Calculated properties

When Al3GaZn2O8 (R-3m) is calculated with HSE06@PBE, the theoretical electronic band gap is 5.5 eV.
We ran PBE+D3(BJ) on AlBNP (P-6m2) and found that its theoretical electronic band gap is 0.2 eV.